First-principles data

According to r2SCAN+rVV10, Fm-3m CeO2(111)/I4/mcm CsN3(100) has a work of separation of 0.41 J/m², a shortest distance across of 2.73 Å and an interface dipole of 0.90 eV.
At the HSE06 level, I-42d AgGaSe2(110) grown on I-42d MgGeP2(110) (remark: not checked against measurements) shows a valence offset (film less substrate) of 0.06 eV and a conduction offset (film less substrate) of -0.62 eV.
According to r2SCAN, the TiAl2/InAs(001) metal-semiconductor junction has an interface energy of 0.85 J/m².
At the r2SCAN with hybrid band edges level, Si covered by Sr0.6Ta0.4O1.6 (remark: a learned potential made the glass; this method failed its lab check) shows an electron barrier of 1.195 eV and a hole barrier of 3.852 eV.
According to r2SCAN+rVV10, P63/mmc Hf(0001)/F-43m GaN(111)A has a shortest distance across of 2.03 Å and an interface dipole of -1.07 eV.
According to r2SCAN+rVV10, Fm-3m ThSe(100) on Pm-3m Na3OCl(100) (remark: this method failed a lab check: work of separation) has a work of separation of 1.40 J/m².
At the dielectric-dependent PBE0 level, GaN covered by Ti0.7Sc0.3O1.13N0.48 (remark: a learned potential made the glass) shows a theoretical insulator gap of 3.315 eV.
According to r2SCAN with HSE06 band edges, the YSe/SiGe(001) metal-semiconductor junction (remark: this method failed its lab check) has an electron barrier of 0.58 eV and a hole barrier of 0.45 eV.
According to r2SCAN, the Na/CdZnTe2(001) metal-semiconductor junction has an interface energy of -2.61 J/m².
According to r2SCAN+rVV10 with HSE06 band edges, ZrS3 on InSe has an electron barrier from the lower sheet into the upper of -0.508 eV.
At the r2SCAN with HSE06 band edges level, the Hf2Pd/InAlAs2(001) metal-semiconductor junction (remark: this method failed its lab check) shows an electron barrier of 0.51 eV and a hole barrier of 0.85 eV.
At the r2SCAN+rVV10 level, Fm-3m NdTe(100)/Pm-3m TmMg(111) shows a work of separation of 1.35 J/m², a shortest distance across of 2.94 Å and a contact potential of 0.17 eV.
According to r2SCAN with hybrid band edges, amorphous Hf0.7Be0.3O1.7 on 4H-SiC (remark: a learned potential made the glass; this method failed a lab check: barrier for electrons) has an electron barrier of 1.211 eV.
According to r2SCAN+rVV10, F-43m CuBr(110)/I-42d CdSiAs2(110) has a work of separation of 0.81 J/m², a shortest distance across of 2.28 Å and an interface dipole of -0.04 eV.
According to r2SCAN, the Mg3La/AlN(10-10) metal-semiconductor junction has an interface energy of 1.41 J/m².
According to r2SCAN+rVV10 with HSE06 band edges, Fm-3m CeO2(110) grown on Pnma CaSnO3(100) has a valence offset (film less substrate) of 1.07 eV and a conduction offset (film less substrate) of 0.34 eV.
According to r2SCAN+rVV10, the IrTe2/1L-MoTe2 contact has a spacing of 3.497 Å, a work function of the contact of 5.130 eV and a change of vacuum level on adding the sheet of -0.530 eV.
According to r2SCAN+rVV10 with HSE06 band edges, Fm-3m MgSe(100) grown on Pnma AlO2H(100) has a valence offset (film less substrate) of 2.70 eV and a conduction offset (film less substrate) of -2.61 eV.
According to r2SCAN with HSE06 band edges, Hf on diamond(001) (remark: this method failed its lab check) has an electron barrier of 3.55 eV and a hole barrier of 1.74 eV.
At the r2SCAN level, the Er3Si5/Si(110) metal-semiconductor junction, with Ge segregation shows an interface energy of 0.54 J/m².
According to r2SCAN+rVV10, P63/mcm Zr5Si3(10-10)/P-4m2 InGaP2(112) [zincblende (110)] (remark: this method failed a lab check: work of separation) has a work of separation of 2.69 J/m².
According to r2SCAN, the PtBi/ZnO(000-1) metal-semiconductor junction has an interface energy of 1.17 J/m².
At the r2SCAN with HSE06 band edges level, the TaRh3/InAlP2(001) metal-semiconductor junction (remark: this method failed its lab check) shows an electron barrier of 0.86 eV and a hole barrier of 1.37 eV.
At the r2SCAN+rVV10 with dielectric-dependent hybrid r2SCAN band edges level, I-42d CdSnAs2(110) on F-43m GaSb(110) (remark: not checked against measurements) shows a valence offset (film less substrate) of -0.50 eV and a conduction offset (film less substrate) of -0.88 eV.